| Formula | Space group | System | Functional | Remark | Result | measured |
|---|---|---|---|---|---|---|
| HgGa2Se2 | #194 | - | HSE06+D3 | - | formation energy -0.45 eV/atom | - |
| SiSe4 | #81 | - | r²SCAN+rVV10 | - | bulk modulus 21 GPa | - |
| TiNbVB6 | P-6m2 | spin-orbit: if heavy | r2SCAN meta-GGA | - | phonon-limited resistivity at 300 K along the best direction in r2SCAN, with any correction for spin-orbit coupling 9.17 μΩ cm; ratio of the highest to the lowest resistivity by direction in r2SCAN, with any correction for spin-orbit coupling 1.01; phonon-limited resistivity at 77 K by Ziman's formula 0.56 μΩ cm; rise of the phonon-limited resistivity with temperature at 300 K in r2SCAN, with any correction for spin-orbit coupling 0.475 % per K; Drude lifetime of the electrons at 300 K in r2SCAN, with any correction for spin-orbit coupling 15.3 fs; plasma energy in r2SCAN, with any correction for spin-orbit coupling 5.87 eV | - |
| Nb4C3S2 | #164 | spin-orbit: if heavy | r2SCAN meta-GGA | - | logarithmic mean energy of the phonons that couple in r2SCAN, with any correction for spin-orbit coupling 28.1 meV; product of λ and the phonons' mean square energy in r2SCAN, with any correction for spin-orbit coupling 477 meV² | - |
| Cu5Co3GaAlO10 | #160 | - | Meep, on r²SCAN+U with the gap of HSE06 | - | wire-grid extinction ratio at 248 nm 52.0 dB; wire-grid transmittance at 248 nm 42 % | - |
| Ni3O4 | #65 | temperature: 300 | r²SCAN+U | without scattering by spins | lattice thermal conductivity in its best direction at 300 K by the Boltzmann equation in r2SCAN+U 35.48 W/(m K); mean lattice thermal conductivity with one isotope of each element at 300 K by the Boltzmann equation in r2SCAN+U 24.67 W/(m K); lattice thermal conductivity along a at 300 K by the Boltzmann equation in r2SCAN+U 17.45 W/(m K); lattice thermal conductivity along b at 300 K by the Boltzmann equation in r2SCAN+U 18.20 W/(m K); lattice thermal conductivity along c at 300 K by the Boltzmann equation in r2SCAN+U 35.48 W/(m K) | - |
| WSe2 | P-6m2 | - | r²SCAN+rVV10 | - | density 9.13 g/cm³; energy above competing phases -612 meV/atom; cohesive energy 5.21 eV/atom | WSe2 (P63/mmc): density 9.2 g/cm³, cohesive energy 5.13 eV per atom (heats of formation) |
| Ba5Zr2Ti2NbN10 | #75 | - | r²SCAN+rVV10 | - | density 5.89 g/cm³; energy above competing phases 30 meV/atom; cohesive energy 5.91 eV/atom; states at Fermi level 0.17 per eV per atom | - |